Formula & Space group & System & Method & Calculated E$_{g}$ [eV] \\
\hline
TaW3S5Te3 & P3m1 & -1.5% biaxial strain in the (0001) plane & r2SCAN+D3(BJ) & 0.00 \\
IrNb$_{2}$Ge$_{2}$ & P4/mbm & - & BEEF-vdW & 0.00 \\
cadmium aluminate (CdAl$_{2}$O$_{4}$) & P2$_{1}$/m & (001) in-plane biaxial strain of +2% & SCAN & 3.04 \\
La2Al3LuO9 & P3m1 & - & HSE06 & 3.92 \\
Al$_{3}$Ga$_{4}$PAs$_{6}$ & R3m & - & HSE06 & 1.82 \\
Sc2MnNi & P4/mmm & - & HSE06 & 0.00 \\
Pb$_{2}$Li$_{2}$KCl$_{8}$ & P$\bar{1}$ & - & PBEsol & 0.00 \\
SrFeCr2O8 & P-3m1 & +2% uniaxial strain along [11-20], other dimensions held & HSE06 & 0.00 \\